Calculated properties

According to r2SCAN, YSb5O12 in R-3m has a rms displacement along one axis at 298 K (Y) of 0.147 Å, a rms displacement along one axis at 298 K (Sb) of 0.068 Å and a rms displacement along one axis at 298 K (O) of 0.092 Å. According to r²SCAN+U, Cr3BO6 in Pnma has a rms displacement along one axis at 298 K (Cr) of 0.052 Å, a rms displacement along one axis at 298 K (B) of 0.059 Å and a rms displacement along one axis at 298 K (O) of 0.062 Å. At the r²SCAN+rVV10 level, MgCa5Te6 in C2/m, No. 12 shows a rms displacement along one axis at 298 K (Ca) of 0.110 Å, a rms displacement along one axis at 298 K (Mg) of 0.140 Å and a rms displacement along one axis at 298 K (Te) of 0.102 Å. At the r2SCAN level, Hf2AgTeO8 in Cmmm, No. 65 shows a rms displacement along one axis at 298 K (Ag) of 0.078 Å, a rms displacement along one axis at 298 K (Hf) of 0.064 Å, a rms displacement along one axis at 298 K (Te) of 0.054 Å and a rms displacement along one axis at 298 K (O) of 0.083 Å. At the r2SCAN level, SnIn2TeO8 in Cmmm, No. 65 shows a rms displacement along one axis at 298 K (In) of 0.064 Å, a rms displacement along one axis at 298 K (Sn) of 0.062 Å, a rms displacement along one axis at 298 K (Te) of 0.053 Å and a rms displacement along one axis at 298 K (O) of 0.081 Å. At the r2SCAN level, CaHfS3O12 in R3c, No. 161 shows a rms displacement along one axis at 298 K (Ca) of 0.103 Å, a rms displacement along one axis at 298 K (Hf) of 0.076 Å, a rms displacement along one axis at 298 K (S) of 0.099 Å and a rms displacement along one axis at 298 K (O) of 0.161 Å. According to r2SCAN, Nb2O3 in C2/c has a rms displacement along one axis at 298 K (Nb) of 0.050 Å and a rms displacement along one axis at 298 K (O) of 0.067 Å. According to r2SCAN, ErSeO3Cl in Pnma, No. 62 has a rms displacement along one axis at 298 K (Er) of 0.086 Å, a rms displacement along one axis at 298 K (Se) of 0.095 Å, a rms displacement along one axis at 298 K (Cl) of 0.143 Å and a rms displacement along one axis at 298 K (O) of 0.122 Å. At the r²SCAN+U level, MnNa2P2O7 in P-1, No. 2 shows a rms displacement along one axis at 298 K (Na) of 0.162 Å, a rms displacement along one axis at 298 K (Mn) of 0.090 Å, a rms displacement along one axis at 298 K (P) of 0.085 Å and a rms displacement along one axis at 298 K (O) of 0.128 Å. According to r2SCAN, Ga2Al2As2O9 in Pbam has a rms displacement along one axis at 298 K (Ga) of 0.066 Å, a rms displacement along one axis at 298 K (Al) of 0.063 Å, a rms displacement along one axis at 298 K (As) of 0.066 Å and a rms displacement along one axis at 298 K (O) of 0.087 Å. At the r2SCAN level, Cs4PaO11C3 in C2/c, No. 15 shows a rms displacement along one axis at 298 K (Cs) of 0.158 Å, a rms displacement along one axis at 298 K (Pa) of 0.114 Å, a rms displacement along one axis at 298 K (C) of 0.136 Å and a rms displacement along one axis at 298 K (O) of 0.166 Å. According to r2SCAN, Gd2Si2O7 in P4_12_12, No. 92 has a rms displacement along one axis at 298 K (Gd) of 0.066 Å, a rms displacement along one axis at 298 K (Si) of 0.063 Å and a rms displacement along one axis at 298 K (O) of 0.084 Å. According to r²SCAN+rVV10, Hg3Te2Cl2 in I2_13, No. 199 has a rms displacement along one axis at 298 K (Hg) of 0.238 Å, a rms displacement along one axis at 298 K (Te) of 0.157 Å and a rms displacement along one axis at 298 K (Cl) of 0.177 Å. According to r2SCAN, SrMg(SO4)2 in R-3 has a rms displacement along one axis at 298 K (Sr) of 0.107 Å, a rms displacement along one axis at 298 K (Mg) of 0.085 Å, a rms displacement along one axis at 298 K (S) of 0.075 Å and a rms displacement along one axis at 298 K (O) of 0.099 Å. According to r2SCAN, Sc2CaO4 in Pnma, No. 62 has a rms displacement along one axis at 298 K (Ca) of 0.076 Å, a rms displacement along one axis at 298 K (Sc) of 0.062 Å and a rms displacement along one axis at 298 K (O) of 0.073 Å. According to r2SCAN, Cu2ScGaO4 in P-3m1 has a rms displacement along one axis at 298 K (Cu) of 0.110 Å, a rms displacement along one axis at 298 K (Sc) of 0.075 Å, a rms displacement along one axis at 298 K (Ga) of 0.069 Å and a rms displacement along one axis at 298 K (O) of 0.075 Å. At the r2SCAN level, normal spinel Mg2SnO4 in Fd-3m shows a rms displacement along one axis at 298 K (Mg) of 0.070 Å, a rms displacement along one axis at 298 K (Sn) of 0.060 Å and a rms displacement along one axis at 298 K (O) of 0.073 Å. According to r2SCAN, Ca2ZnBiN in P4/mmm has a rms displacement along one axis at 298 K (Ca) of 0.093 Å, a rms displacement along one axis at 298 K (Zn) of 0.128 Å, a rms displacement along one axis at 298 K (Bi) of 0.092 Å and a rms displacement along one axis at 298 K (N) of 0.089 Å. At the r²SCAN+rVV10 level, SmKTe2 in R-3m, No. 166 shows a rms displacement along one axis at 298 K (K) of 0.139 Å, a rms displacement along one axis at 298 K (Sm) of 0.107 Å and a rms displacement along one axis at 298 K (Te) of 0.108 Å. At the r²SCAN+rVV10 level, YInS3 in P21/m shows a rms displacement along one axis at 298 K (Y) of 0.107 Å, a rms displacement along one axis at 298 K (In) of 0.128 Å and a rms displacement along one axis at 298 K (S) of 0.123 Å. According to r²SCAN+rVV10, TbCsSiS4 in P2_12_12_1, No. 19 has a rms displacement along one axis at 298 K (Cs) of 0.163 Å, a rms displacement along one axis at 298 K (Tb) of 0.104 Å, a rms displacement along one axis at 298 K (Si) of 0.101 Å and a rms displacement along one axis at 298 K (S) of 0.113 Å. At the r2SCAN level, NbNiB2 in Pnma shows a rms displacement along one axis at 298 K (Nb) of 0.049 Å, a rms displacement along one axis at 298 K (Ni) of 0.055 Å and a rms displacement along one axis at 298 K (B) of 0.062 Å. At the r2SCAN level, Tl2Mg(SeO4)2·6H2O in P2_1/c, No. 14 shows a rms displacement along one axis at 298 K (Tl) of 0.188 Å, a rms displacement along one axis at 298 K (Mg) of 0.132 Å, a rms displacement along one axis at 298 K (H) of 0.195 Å, a rms displacement along one axis at 298 K (Se) of 0.140 Å and a rms displacement along one axis at 298 K (O) of 0.178 Å. At the r2SCAN level, Mg7Cu2O9 in P-1, No. 2 shows a rms displacement along one axis at 298 K (Cu) of 0.065 Å, a rms displacement along one axis at 298 K (Mg) of 0.066 Å and a rms displacement along one axis at 298 K (O) of 0.067 Å. According to r²SCAN+U, VZnO3 in Cmcm, No. 63 has a rms displacement along one axis at 298 K (Zn) of 0.085 Å, a rms displacement along one axis at 298 K (V) of 0.076 Å and a rms displacement along one axis at 298 K (O) of 0.109 Å. According to r2SCAN, FeCo2B in Pnma has a rms displacement along one axis at 298 K (Fe) of 0.068 Å, a rms displacement along one axis at 298 K (Co) of 0.062 Å and a rms displacement along one axis at 298 K (B) of 0.075 Å. According to r2SCAN, TmNiBi in F-43m has a rms displacement along one axis at 298 K (Tm) of 0.074 Å, a rms displacement along one axis at 298 K (Ni) of 0.082 Å and a rms displacement along one axis at 298 K (Bi) of 0.071 Å. At the r²SCAN+rVV10 level, ordered CaTe0.2Se0.8 in I4/m, No. 87 shows a rms displacement along one axis at 298 K (Ca) of 0.100 Å, a rms displacement along one axis at 298 K (Te) of 0.090 Å and a rms displacement along one axis at 298 K (Se) of 0.093 Å. At the r2SCAN level, ZrNF in P2_1/c, No. 14 shows a rms displacement along one axis at 298 K (Zr) of 0.059 Å, a rms displacement along one axis at 298 K (N) of 0.070 Å and a rms displacement along one axis at 298 K (F) of 0.103 Å. According to r²SCAN+rVV10, AgYTe2 in P-42_1m, No. 113 has a rms displacement along one axis at 298 K (Ag) of 0.160 Å, a rms displacement along one axis at 298 K (Y) of 0.108 Å and a rms displacement along one axis at 298 K (Te) of 0.110 Å. According to r²SCAN+rVV10, LaCuSe2 in P21/c has a rms displacement along one axis at 298 K (La) of 0.110 Å, a rms displacement along one axis at 298 K (Cu) of 0.140 Å and a rms displacement along one axis at 298 K (Se) of 0.111 Å. At the r²SCAN+rVV10 level, Na2KSb in Fm-3m, No. 225 shows a rms displacement along one axis at 298 K (K) of 0.170 Å, a rms displacement along one axis at 298 K (Na) of 0.161 Å and a rms displacement along one axis at 298 K (Sb) of 0.116 Å.